Calculated properties

Compound & System & Functional & Remark & Result \\
\hline
amorphous 1:1:4 indium-gallium-zinc oxide & O atom (bonded to 4 Zn at 1.91 to 2.03 Å), defect-free, quenched sample 3 & r2SCAN & such values missed their lab check; a learned potential made the glass & ¹⁷O NMR quadrupolar coupling parameter C_Q 1.98 MHz; asymmetry parameter of the nuclear quadrupole interaction 0.20 \\
amorphous ternary oxide containing gallium and zinc in a mole ratio of 1 to 1 & O atom (bonded to 1 Ga and 3 Zn at 1.89 to 2.05 Å), defect-free, quenched sample 1 & LAK on r2SCAN geometries & such values missed their lab check; a learned potential made the glass & ¹⁷O NMR quadrupolar coupling parameter C_Q 2.37 MHz \\